We ran RPBE//rev-vdW-DF2 on the reaction Ir(acac)* + H* → Ir* + Hacac* on Ir(100) (Hacac: acetylacetone (enol), acac: acetylacetonate) (remark: the saddle is only one stage's, and another may be higher; DFT didn't follow the whole path) and found that its activation barrier from the separately adsorbed reactants is 1.10 eV.